First-principles data

Nb2Sb24O41 (P222) by r2SCAN -> net spin moment 0.0 μB per atom